When cubic Na<sub>3</sub>CrF<sub>6</sub> (space group Ia-3) is calculated with DFT-HSE06, the calculated band gap is 5.80 eV.
We ran DFT-HSE06 on tetragonal Si<sub>3</sub>C<sub>2</sub>S<sub>2</sub> (space group P4<sub>2</sub>/nmc) and found that its calculated band gap is 1.06 eV.
When tetragonal ZnGeN<sub>2</sub> (space group P-4m2) (temperature: 300, grain: 20) is calculated with DFT-r2SCAN, the lattice thermal conductivity in its best direction at 300 K by the Boltzmann equation in r2SCAN is 78.19 W/(m K), the mean lattice thermal conductivity with one isotope of each element at 300 K by the Boltzmann equation in r2SCAN is 86.47 W/(m K), the share of the heat-carrying phonons' scattering that is by four-phonon collisions at 300 K by the Boltzmann equation in r2SCAN is 3.5 %, the free path beyond which half of the heat is carried at 300 K by the Boltzmann equation in r2SCAN is 236.3 nm, the lattice thermal conductivity along a at 300 K by the Boltzmann equation in r2SCAN is 78.19 W/(m K) and the lattice thermal conductivity along b at 300 K by the Boltzmann equation in r2SCAN is 78.19 W/(m K).
We ran DFT-PBEsol on monoclinic TlLa<sub>2</sub>VMo<sub>2</sub>O<sub>12</sub> (space group C2/c) and found that its volume is 14.4 Å³ per atom.
We ran DFT-r2SCAN on tetragonal Ag<sub>2</sub>CdGeTe<sub>4</sub> (space group I-42m) and found that its calculated least direct gap is 0.09 eV.
When Ti4V4Fe14NiBeSi8 (space group F-43m) is calculated with DFT-r2SCAN, the density is 6.74 g/cm³, the energy above competing phases is 70 meV/atom, the cohesive energy is 5.04 eV/atom and the states at Fermi level is 0.36 per eV per atom.
When Mg5Al15O3 (space group P4/mmm) is calculated with DFT-r2SCAN, the formation energy is -0.70 eV per atom.
When MoOF2 (space group Cmcm) is calculated with r2SCAN+U+rVV10, the calculated band gap is 1.42 eV.
When OsO2 (space group P42/mnm) is calculated with DFT-r2SCAN, the width of the clear window above the lowest plasmon is 0.68 eV, the width of the hyperbolic range of photon energy is 0.00 eV, the chroma C* is 74, the lightness L* is 83, the redness a* is -13 and the yellowness b* is 72.
When trigonal LiYCd<sub>2</sub>Te<sub>4</sub> (space group P3m1) is calculated with r2SCAN+rVV10, the volume is 33.3 Å³ per atom.
We ran DFT-r2SCAN on LiSc2O3 (space group P-3m1) and found that its volume is 10.4 Å³ per atom.
When a (310) slab of tetragonal CaIn<sub>4</sub>Sn<sub>4</sub> (space group I4/mmm) is calculated with DFT-r2SCAN, the surface energy is 0.31 J/m².
When Mg5SeS4 (space group R3m) (temperature: 300, grain: 20) is calculated with Boltzmann equation in PET-MAD, on a structure that the potential relaxed and DFT didn't, the mean lattice thermal conductivity in grains of 20 nm at 300 K by the Boltzmann equation in a learned potential is 5.84 W/(m K).
We ran DFT-r2SCAN on triclinic SrHf<sub>15</sub>O<sub>31</sub> (space group P1) and found that its bulk modulus is 199 GPa.
We ran r2SCAN+rVV10 on triclinic As<sub>2</sub>O<sub>2</sub>S (space group P1) and found that its volume is 20.6 Å³ per atom.
When orthorhombic LiGaB<sub>2</sub>O<sub>5</sub> (space group Ima2) is calculated with DFT-r2SCAN, the electronic permittivity is 3.12, the lowest optical vibration at Γ is 152 cm⁻¹ and the highest vibration at Γ, with the longitudinal shift is 1511 cm⁻¹.